Simulation summary

With r²SCAN+rVV10 shifted to the HSE06 gap, we obtain for LiScBr₄ (P2/m) an onset of direct absorption at 1 per μm of 3.67 eV, a calculated onset above band gap of 0.07 eV, an onset of direct absorption at 10 per μm of 4.54 eV, a direct absorption at 589 nm of 0.00 per μm and an efficiency of an ideal solar cell 0.5 μm thick by direct absorption of 0.6 %.
Calculations on NbO(PO4) (Pna21) with r²SCAN shifted to the HSE06 gap yield an onset of direct absorption at 1 per μm of 3.94 eV, a calculated onset above band gap of 0.05 eV, an onset of direct absorption at 10 per μm of 4.62 eV, a direct absorption at 589 nm of 0.00 per μm and an efficiency of an ideal solar cell 0.5 μm thick by direct absorption of 0.1 %.
With r²SCAN+rVV10 shifted to the HSE06 gap, we obtain for LaH₂Br (R3̄m) an onset of direct absorption at 1 per μm of 3.50 eV, a calculated onset above band gap of 0.35 eV, an onset of direct absorption at 10 per μm of 3.52 eV, a direct absorption at 589 nm of 0.00 per μm and an efficiency of an ideal solar cell 0.5 μm thick by direct absorption of 1.1 %.
Calculations on Cs₃Tl(SeO₃)₂ (P3̄m1) with r²SCAN shifted to the HSE06 gap + SOC yield an onset of direct absorption at 1 per μm of 3.62 eV, a calculated onset above band gap of 0.05 eV, an onset of direct absorption at 10 per μm of 4.55 eV, a direct absorption at 589 nm of 0.00 per μm and an efficiency of an ideal solar cell 0.5 μm thick by direct absorption of 0.8 %.